Crystal & System & Method & Remark & Result \\
\hline
amorphous ternary oxide containing indium and zinc in a mole ratio of 2 to 1 & O atom (bonded to 2 In and 1 Zn; 3.98 Å from the defect) at an O vacancy holding one H (charge -1; as H on metal; the missing O was bonded to 3 In; nearest metals In at 1.5 Å, In at 2.1 Å, In at 2.4 Å, Zn at 2.4 Å and In at 3.6 Å) & DFT (r2SCAN) & such values missed their lab check; a learned potential made the glass; it may ionize in a larger cell; metals trap two of the electrons, and in HSE06 such forms are almost never as stable as charge +1; includes a lasting rearrangement of the glass & C_Q (e²qQ/h) of ¹⁷O -3.73 MHz; asymmetry parameter η of the electric field gradient tensor 0.61 \\
gas-phase reaction Zr(NMe2)3(NEtMe) → ZrH(NMe2)3 + MeN=CHMe & - & PBE0-D3(BJ) & not checked against measurements & enthalpy of reaction at 298 K 179.7 kJ mol⁻¹; reaction entropy at a temperature of 298 K and a pressure of 1 bar 168 J/(mol K) \\
GaAs & Cl$_\text{As}$ defect, defect charge +2, conc. 1E20 cm-3, temp. 300 K, relaxation-time approx., w/o free-carrier scattering & PBEsol (partly with r2SCAN force constants) + T-matrix and Boltzmann transport & the same calculation in r2SCAN missed its lab check on dopants that give free carriers; the defect's scattering is probably a little low & phonon frequency at 50% thermal conductivity accumulation 1.2 THz; Λ$_{ph}$ at 50% cumulative κ$_{ph}$ 200 nm \\
dried a-SiO$_{2}$ with strained, exposed Si sites and 1.4 free OH/nm² & (cyclopentadienyl)tris(dimethylamido)hafnium adsorbed, 1.45 nm² supercell & rev-vdW-DF2//r2SCAN+rVV10 & not checked against measurements; one patch of a glass that a learned potential made; the adsorbed molecule has a nearly broken bond; the slab has a lower form & adsorption energy of the intact molecule, negative when bound -3.23 eV \\
NH$_{3}$(ads) on NH-precovered Rh(111) with a NH areal density of 7.9 × 10^14 cm⁻² & surface cell area 1.01 nm² & rev-vdW-DF2 & this method missed its lab check on clean surfaces & adsorption energy E$_{ads}$ (negative = bound) -0.32 eV \\
anatase TiO2 with 1 Sr for Ti and 2 interstitial H in 16 formula units & lowest arrangement found, stress-free, space group C2, the ideal anatase cell's axes a ≤ b & DFT-LDA & the same calculation in PBEsol on the r2SCAN+rVV10 structure missed its lab check & ε$_{∞}$,aa 6.34; bb component of the electronic dielectric tensor 6.34; ε^∞_cc 5.83 \\
the gas-phase dissociative electron attachment e⁻ + NiCpH → NiCp + H⁻ & - & CCSD(T)//ωB97X-D3(BJ) & not checked against measurements & reaction threshold energy from thermochemistry at 0 K 2.04 eV \\
Mn–As pair (neutral atoms, isolated) & lowest electronic state found, relative to the separated-atom limit & scalar-relativistic ωB97M-V & not checked against measurements & pair potential V(r) at r = 0.6 Å 731.0 eV; pair potential V(r) at r = 0.7 Å 441.1 eV; pair potential V(r) at r = 0.8 Å 272.2 eV; pair potential V(r) at r = 0.9 Å 168.2 eV; pair potential V(r) at r = 1 Å 104.8 eV; pair potential V(r) at r = 1.1 Å 66.19 eV \\